First-principles data

DD-PBE0 on HSE06 geometries predicts that the boron–boron complex (B_Si–B_Si) in 4H-silicon carbide (4H polytype, charge -1, spin 1/2, on the hexagonal site of Si and the hexagonal site of Si, about C1 symmetry, nucleus: C with 4 Si at 1.88 to 1.89 Å, 2.95 Å from the atom with the most spin) has an isotropic ¹³C hyperfine coupling constant of 11.5 MHz, a b(¹³C) (where A∥ = a + 2b) of 3.64 MHz and a ∫(ρ↑ − ρ↓) dV over the atom's Voronoi cell of 0.033 electrons.